crystal  space group  theory  DOS within ~0.4 eV of E_F [states/eV per atom]
W₃Ni₂N (tungsten nickel nitride)  P4₁32  LDA  0.576